Calculated properties

According to a dielectric-dependent hybrid with spin–orbit coupling, β-AlIn0.25Ga0.75O3/β-Al0.75Ga1.25O3 on β-Ga2O3(001) has a conduction band step from β-AlIn₀.₂₅Ga₀.₇₅O₃ to β-Al₀.₇₅Ga₁.₂₅O₃ of 0.103 eV, a calculated band gap of β-AlIn₀.₂₅Ga₀.₇₅O₃ of 5.71 eV and a calculated band gap of β-Al₀.₇₅Ga₁.₂₅O₃ of 5.71 eV.